Computed values

In2TiF6 (P-3m1), +2.4% uniaxial strain along [1-100], other dimensions held
functional: r2SCAN
E_strained − E_unstrained: -0.044 meV/atom
axial stress under uniaxial loading (tensile positive): 0.577 GPa

HfTiGe2O8 (Imm2), +1.5% biaxial strain in the (001) plane, other dimensions held
functional: PET-OMat-S (machine-learned potential)
E_strained − E_unstrained: 5.885 meV/atom
average in-plane stress (σxx + σyy)/2 (tensile > 0): 5.574 GPa

tetragonal LaVO4 (I41/amd), -1% uniaxial strain along [100]
functional: PBEsol
E_strained − E_unstrained: 0.898 meV/atom
axial stress under uniaxial loading (tensile positive): -1.842 GPa

Ba2Cu4Sn3Bi (P-4m2), -2% biaxial strain in the (100) plane
functional: r2SCAN
E_strained − E_unstrained: 6.282 meV/atom
average in-plane stress (σxx + σyy)/2 (tensile > 0): -2.145 GPa

orthorhombic Bi2Se3, +2.25% shear strain between [010] and [001]
functional: GFN1-xTB (tight binding)
remark: doubtful: it relaxed to a cell whose proportions differ from the given one's by over 8%
E_strained − E_unstrained: 1.758 meV/atom
τ_shear: 0.988 GPa

BiNS2F6 (Cmmm), +2.25% shear strain between [100] and [010]
functional: SevenNet-0+D3(BJ) (machine-learned potential)
remark: doubtful: it relaxed to a cell whose proportions differ from the given one's by over 8%
E_strained − E_unstrained: -0.526 meV/atom
τ_shear: -0.133 GPa

MgCdSn4O6 (Pm), +1% biaxial strain in the (001) plane
functional: r²SCAN+D3(BJ)
E_strained − E_unstrained: 0.417 meV/atom
average in-plane stress (σxx + σyy)/2 (tensile > 0): 0.526 GPa

ScAuIn5 (P4/mmm), -3% uniaxial strain along [001]
functional: PET-OMAD-S (machine-learned potential)
E_strained − E_unstrained: 1.919 meV/atom
axial stress under uniaxial loading (tensile positive): -1.017 GPa